Calculated properties

formula	symmetry	system	theory	remark	substitution energy [eV]
Y4InSe3	I4/mmm	P substituting for Se (site 2 of 2), 1 in 15	PET-MAD-S 1.6 (machine-learned potential)	-	0.22
AuAl	P-6m2	Sn substituting for Al, 1 in 12	r2SCAN	doubtful	0.93
YScCu2O2Se2	P4mm	Ca substituting for Y, 1 in 4	r²SCAN+SOC	-	1.51
Ba3ZrRu2O9	P63/mmc	Sn substituting for Ru, 1 in 4	PBEsol	-	-1.10
MgBiO3	R3, No. 146	Lu replacing Mg (Lu_Mg) (site 2 of 2), 1 of 8 replaced	LDA	doubtful: it includes the strain energy of another functional's geometry	-2.41
ZrCo3B2	R-3m, No. 166	Ta replacing Zr (Ta_Zr) (site 1 of 2), 1 of 6 replaced	MS0	doubtful: it includes the strain energy of another functional's geometry	0.55
silver thioaluminate	P3m1, No. 156	As replacing Ag (As_Ag), 1 of 9 replaced	r2SCAN	-	1.69
In6P2As3Sb	C2	Ge substituting for P (site 1 of 2), 1 in 6	PBEsol	-	1.07